Formula  Symmetry  System  Functional  Remark  Result
Na2CoIrS4  R-3m  -  HSE06 hybrid DFT  -  theoretical bandgap energy 1.59 eV
Si: silicon with 1 B, 1 O and 1 H added, and 2 Si removed, structure 755b83  -  -  r2SCAN meta-GGA  -  energy relative to the starting structure -0.31 eV
Zr2TlN  P63/mmc  -  r2SCAN meta-GGA  -  net spin moment 0.00 μB per atom
Ba8Ge8H3  Cmm2  -  r2SCAN+rVV10  -  crystal density 5.20 g cm⁻³; E_compound − E_competing phases 34 meV/atom; cohesive energy per atom 3.69 eV/atom; density of states at the Fermi level 0.41 per eV per atom
LaTbNi2Si4 (011)  Amm2  -  RPBE  on the Tb side of (011), nearest to Si  RPBE activation energy for N2 dissociation from the gas phase 0.97 eV; activation barrier E_a for N2(ads) dissociation calculated with the RPBE functional 1.31 eV; RPBE energy of the N2 dissociation transition state relative to the gas-phase molecule and clean surface 0.97 eV; RPBE dissociative adsorption energy of N2 (adjacent fragments) -0.57 eV
ErOs3B2  P6/mmm  compare: mixture  RPBE against the same mixture  -  RPBE energy relative to the mixture of competing phases 58 meV/atom
Sr2Ir2Al  C2/c  -  DFT (PBE)  -  net spin moment 0.00 μB per atom
K2TeS2  Cmc21  -  r2SCAN+rVV10  -  crystal density 3.13 g cm⁻³; E_compound − E_competing phases -27 meV/atom; cohesive energy per atom 3.08 eV/atom